Computed values

Formula  Symmetry  Case  Method  Remark  Result
beta-Si3N4  P63/m  interstitial Zn  DD-RSH-CAM  -  d_NN(Zn–N) at q = +2 2.21 angstrom; d_NN(Zn–N) at q = +1 2.42 angstrom; d_NN(Zn–N) at q = 0 2.61 angstrom; d_NN(Zn–N) at q = -2 2.56 angstrom; d_NN(Zn–Si) at q = -3 2.56 angstrom
Al7BN8  Cm  zinc interstitial (Zn(i)), ordered phase of the alloy  DFT-HSE06  the guest may have taken a host atom's site  d_NN(Zn–N) at q = +1 1.93 angstrom
c-boron nitride  -  zinc interstitial (Zn(i))  DFT-r2SCAN  the guest may have taken a host atom's site  d_NN(Zn–N) at q = 0 1.78 angstrom; d_NN(Zn–N) at q = -1 1.82 angstrom; d_NN(Zn–N) at q = -2 1.81 angstrom